Calculated properties

Np₃Na₂KSe₆ in C2/m, monoclinic
functional: r2SCAN+rVV10
average Bader volume per K atom: 19.5 Å^3
average Bader volume per Na atom: 10.3 Å^3
average Bader volume per Np atom: 22.2 Å^3
average Bader volume per Se atom: 38.4 Å^3

FeMnLaSrO₆ in Cm, monoclinic
functional: r2SCAN+U
average Bader volume per Sr atom: 15.0 Å^3
average Bader volume per La atom: 17.3 Å^3
average Bader volume per Mn atom: 6.6 Å^3
average Bader volume per Fe atom: 7.0 Å^3
average Bader volume per O atom: 11.7 Å^3

PdHgNa₂F₆ in P1, triclinic
functional: DFT-r2SCAN
average Bader volume per Na atom: 8.7 Å^3
average Bader volume per Hg atom: 18.5 Å^3
average Bader volume per Pd atom: 18.2 Å^3
average Bader volume per F atom: 14.9 Å^3

C₁₈H₂₀Ag₂N₈ in P1̄, triclinic
functional: r2SCAN+rVV10
average Bader volume per Ag atom: 25.0 Å^3
average Bader volume per C atom: 9.7 Å^3
average Bader volume per N atom: 16.9 Å^3
average Bader volume per H atom: 5.3 Å^3

MgLa₃ in I4/mmm, tetragonal
functional: DFT-r2SCAN
average Bader volume per La atom: 35.0 Å^3
average Bader volume per Mg atom: 29.1 Å^3

C₅H₉ErN₂O₈ in C222₁, orthorhombic
functional: r2SCAN+rVV10
average Bader volume per N atom: 17.3 Å^3
average Bader volume per H atom: 4.5 Å^3
average Bader volume per Er atom: 12.1 Å^3
average Bader volume per C atom: 6.4 Å^3
average Bader volume per O atom: 15.1 Å^3

Zr₆Ge₂Si in P6̄2m, hexagonal
functional: DFT-r2SCAN
average Bader volume per Zr atom: 17.5 Å^3
average Bader volume per Ge atom: 26.2 Å^3
average Bader volume per Si atom: 24.0 Å^3

Ca2Pd3ZnAs4 in P-4m2
functional: DFT-r2SCAN
average Bader volume per Ca atom: 14.2 Å^3
average Bader volume per Pd atom: 20.6 Å^3
average Bader volume per Zn atom: 14.4 Å^3
average Bader volume per As atom: 21.8 Å^3